crystal & space group & functional & calculated E_g (G0W0, no excitonic correction) [eV] \\
\hline
YMoB4 & Pbam & G0W0 from r2SCAN, before the exciton & 0.39 \\